First-principles data

Within PBEsol ΔSCF on r²SCAN+rVV10 geometries, a W atom (bonded to O and 4 Cl, and to O of the surface) of intact adsorbed WOCl4 on O(2×2)/Ru(0001) surface with hcp-site O at 1/4 ML coverage (coverage 0.99 per nm²) (remark: not checked against measurements; at best metastable, as a reacted form is lower; less sure for a transition metal in a compound) is found to have a W 4f7/2 CLS after adding the surface's pre-adsorption work function (ref. W bonded to O and 4 Cl in WOCl4 gas) of -3.99 eV. Within r²SCAN ΔSCF on r²SCAN+rVV10 geometries, a W atom (in F4W; bonded to 4 F, and to 3 O of the surface) of the adsorbed product of the step O-H* + O-WF5* → (O)2WF4* + HF (earlier: WF6 binds at O-H and loses F as HF) on hydroxylated α-Al2O3(0001) (15.3 bridging OH/nm²) (coverage 0.73 per nm²) (remark: not checked against measurements; the product may have lower forms; less sure, as electrons probably drifted into a level that the hole pulls down; less sure for a transition metal in a compound) is found to have a W 4f7/2 BE shift from W with 6 bonded F neighbors in WF6 vapor of -5.18 eV and a final-state effect on the W 4f7/2 core-electron binding energy shift from W bonded to 6 F in gaseous WF6 of -1.95 eV.